{"compound": "Y2MnSi2", "space_group": "C2/m", "method": "r2SCAN meta-GGA", "elastic constant (C46) [GPa]": 1.4}
{"compound": "KOH·H2O", "space_group": "P2_1/c, No. 14", "method": "r2SCAN meta-GGA", "elastic constant (C44) [GPa]": 7.9, "elastic constant (C55) [GPa]": 17.5, "elastic constant (C66) [GPa]": 9.2, "elastic constant (C15) [GPa]": -8.5, "elastic constant (C25) [GPa]": -0.4, "elastic constant (C35) [GPa]": 8.5}
{"compound": "CoFeRhO4", "space_group": "P4_122, No. 91", "method": "r²SCAN+U", "elastic constant (C11) [GPa]": 269, "elastic constant (C12) [GPa]": 142, "elastic constant (C13) [GPa]": 162, "elastic constant (C33) [GPa]": 256, "elastic constant (C44) [GPa]": 68.8, "elastic constant (C66) [GPa]": 45.4}
{"compound": "SrLu2O4", "space_group": "Pnma, No. 62", "method": "r2SCAN meta-GGA", "elastic constant (C44) [GPa]": 79.9, "elastic constant (C55) [GPa]": 70.6, "elastic constant (C66) [GPa]": 68.5}